tetragonal MgNiO2 [P4/mmm] by r²SCAN+U => mass density 5.20 g/cm^3, E_hull (compound itself excluded from the hull) -5 meV per atom
cubic Li2PdGe [F-43m] by r²SCAN+rVV10, from the optical spectrum => free-carrier plasma frequency ω_p 7.50 eV
cubic Sc6Al2N (110) [Fm-3m] by DFT-r2SCAN => specific surface energy 1.57 J/m^2
tetragonal KCa2LaF8 (213) [I4/mmm] by DFT-r2SCAN => specific surface energy 0.54 J/m^2
monoclinic NaCu(SO4)F [C2/c] by HSE06, on the structure from r²SCAN+U, of the electrons alone, at long wavelengths => refractive index from the HSE06 hybrid functional 1.601, Δn (HSE06) 0.093
rock-salt CaO [Fm-3m] by r²SCAN+rVV10 => mass density 3.41 g/cm^3, E_hull (compound itself excluded from the hull) -976 meV per atom, cohesive energy of the solid 5.81 eV/atom; vs measured: density 3.34 g/cm³ (cubic, 298 K), cohesive energy 5.43 eV per atom
hexagonal Sr4Nb2O9 [P63/m] by r²SCANh (remark: without LO-TO splitting) => highest Γ-point phonon frequency 819 cm^-1
tetragonal HfSiO4 [I41/amd] by a photodiode's simulation (drift-diffusion, with HSE06's gap and AMSET on r²SCAN's bands) => bandwidth-efficiency product 0.00 GHz, QE at 248 nm 0.00 %
anti-K2NiF4-type Ca4As2O, spin-unpolarized by DFT-r2SCAN => volume per atom 22.6 Å3/atom
Sc2AsSe [P63/mmc] by r²SCAN+rVV10 => theoretical bandgap energy 0.00 eV
tetragonal Cu3SiTe4 [I-42m] by DFT-r2SCAN => enthalpy of formation -0.14 eV/atom
triclinic Fe13Si2 (1-10) [P-1] by DFT-r2SCAN => specific surface energy 2.53 J/m^2